First-principles data

Task: estimate the WC result for elemental silver (Im-3m).
Answer: mean Fermi velocity 13.57 10⁵ m/s

Q: What does PBE+D4 give for CaCuOS (Pmmm)?
A: The mean Fermi velocity is 6.247 10⁵ m/s.

Task: estimate the DFT-PBEsol result for rock-salt AgF (Fm-3m) (+1.2% uniaxial strain along [001]).
Answer: mean Fermi velocity 2.260 10⁵ m/s

Task: estimate the SCAN result for EuSeSrTe (R3m).
Answer: mean Fermi velocity 1.365 10⁵ m/s and largest spin moment on one atom 6.656 μB